InNaSe$_{2}$ [R$\bar{3}$m] by the relaxation of a second structure type (r2SCAN) → DFT band gap change on transformation to the chalcopyrite structure 0.47 eV, (V$_{chalcopyrite}$ − V$_{original}$)/V$_{original}$ 26.2 %
IrNaS$_{2}$ [R$\bar{3}$m] by the relaxation of a second structure type (r2SCAN) → DFT band gap change on transformation to the chalcopyrite structure -1.35 eV, (V$_{chalcopyrite}$ − V$_{original}$)/V$_{original}$ 17.4 %
N$_{2}$NbSc [R$\bar{3}$m] by the relaxation of a second structure type (r2SCAN) → DFT band gap change on transformation to the chalcopyrite structure 0.00 eV, (V$_{chalcopyrite}$ − V$_{original}$)/V$_{original}$ 27.2 %